Simulation summary

hexagonal Mn3Sn (P6_3/mmc)
functional: GGA-PBEsol
remark: doubtful
density of states within about 0.2 eV of the Fermi level: 0.959 states/eV per atom
spin polarisation near the Fermi level: 17.28 %